DFT results

the Ru-Ga compound RuGa2 [Fddd] (pressurized to 6 GPa) was studied in HSE03, where its theoretical E_gap equals 0.47 eV. Experimentally, RuGa2 (Fddd) at ambient pressure has a band gap of 0.42 eV (thermal gap).

Within PBEsol+DMFT, Co2FeAl [Fm-3m] (+1.5% uniaxial strain along [111]) is found to have a theoretical E_gap of 0.00 eV.

Within PBEsol, ferroelectric NbLiO3 is found to have a formation enthalpy of -2.63 eV atom⁻¹. Experiment gives it a formation enthalpy of -1338 kJ/mol.

Within PBEsol on HSE06 bands+SOC, the barium strontium gold arsenide BaSrAuAs [F-43m] is found to have an orientation-averaged electron mobility at 300 K of 425.5 cm² V⁻¹ s⁻¹ and a directionally averaged hole mobility at 300 K of 147.2 cm² V⁻¹ s⁻¹.

Within r2SCAN+rVV10, the palladium nickel germanide PdNiGe [P4/nmm] is found to have an atomic volume of 13.3 Å³ per atom.

Within r2SCAN, the W-Rh compound WRh3 [Pm-3m] is found to have a resistivity ρ at 300 K of 17.7 μΩ·cm.

the zinc vanadium telluride ZnV2Te4 [C2/m] was studied in r2SCAN, where its net magnetization equals 0.57 μB/atom.

Within r2SCAN+SOC, ScCo2Pb [Fm-3m] is found to have a net magnetization of 0.34 μB/atom.